Computed values

Q: What does PBEsol give for Ba4SO3 [Cmce, No. 64]?
A: The ΔE_mix vs. P63/mmc BaO and P63/mmc BaS is 106.3 meV per atom and the orientationally averaged effective hole mass (harmonic average) is 0.616 mₑ.

Task: estimate the SevenNet-l3i5 (machine-learned potential) result for Ba2SO [Pnnm, No. 58].
Answer: ΔE_mix vs. P63/mmc BaO and P63/mmc BaS 97.61 meV per atom